First-principles data

non-crystalline Si14.5Al11.2Hf10.5O57.4N6.4
functional: r²SCAN+rVV10
remark: a learned potential made the glass
electronic contribution to the dielectric constant: 3.13
static dielectric constant κ: 9.63

amorphous Sb25Ge10Se55Te10
functional: r²SCAN+rVV10
remark: a learned potential made the glass
electronic contribution to the dielectric constant: 9.42
static dielectric constant κ: 22.4

non-crystalline tin-silicon-tellurium (15 at.% Sn, 46 at.% Si and 39 at.% Te)
functional: r²SCAN+rVV10
remark: a learned potential made the glass
electronic contribution to the dielectric constant: 14.4
static dielectric constant κ: 21.9

non-crystalline Si29.3Ca8.8O50.7N11.1
functional: r²SCAN+rVV10
remark: a learned potential made the glass
electronic contribution to the dielectric constant: 2.67
static dielectric constant κ: 7.11

non-crystalline B18.6Si18.6O57.7N5
functional: r²SCAN+rVV10
remark: a learned potential made the glass
electronic contribution to the dielectric constant: 2.26
static dielectric constant κ: 3.94

non-crystalline arsenic-selenium-sulfur (8 at.% As, 87 at.% Se and 5 at.% S)
functional: r²SCAN+rVV10
remark: a learned potential made the glass
electronic contribution to the dielectric constant: 7.46
static dielectric constant κ: 8.89

glassy TiO2-doped GeO2 (14 mol% TiO2)
functional: r²SCAN+rVV10
remark: a learned potential made the glass
electronic contribution to the dielectric constant: 2.80
static dielectric constant κ: 6.30

non-crystalline La-Nb-Si-Bi-O (cation ratio La:Nb:Si:Bi = 50:19:17:14)
functional: r²SCAN+rVV10
remark: a learned potential made the glass
electronic contribution to the dielectric constant: 4.07
static dielectric constant κ: 21.3

non-crystalline Zn-Ge-Sn-O (cation ratio Zn:Ge:Sn = 46:29:25)
functional: r²SCAN+rVV10
remark: a learned potential made the glass
electronic contribution to the dielectric constant: 3.87
static dielectric constant κ: 12.7

non-crystalline arsenic-antimony-selenium (11 at.% As, 42 at.% Sb and 47 at.% Se)
functional: r²SCAN+rVV10
remark: a learned potential made the glass
electronic contribution to the dielectric constant: 13.1
static dielectric constant κ: 31.1

non-crystalline Zn-Ga-In-Sn-O (cation ratio Zn:Ga:In:Sn = 28:27:23:22)
functional: r²SCAN+rVV10
remark: a learned potential made the glass
electronic contribution to the dielectric constant: 4.12
static dielectric constant κ: 14.2

glassy La0.61Al0.39O1.19N0.21
functional: r²SCAN+rVV10
remark: a learned potential made the glass
electronic contribution to the dielectric constant: 4.14
static dielectric constant κ: 22.6

non-crystalline Ti-Hf-La-O (cation ratio Ti:Hf:La = 50:30:20)
functional: r²SCAN+rVV10
remark: a learned potential made the glass
electronic contribution to the dielectric constant: 4.84
static dielectric constant κ: 23.7

non-crystalline Ge2As5Se3
functional: r²SCAN+rVV10
remark: a learned potential made the glass
electronic contribution to the dielectric constant: 11.6
static dielectric constant κ: 15.2

non-crystalline Ti-Bi-O (cation ratio Ti:Bi = 67:33)
functional: r²SCAN+rVV10
remark: a learned potential made the glass
electronic contribution to the dielectric constant: 5.59
static dielectric constant κ: 34.8

non-crystalline (In0.62Al0.38)2O3
functional: r²SCAN+rVV10
remark: a learned potential made the glass
electronic contribution to the dielectric constant: 3.78
static dielectric constant κ: 13.6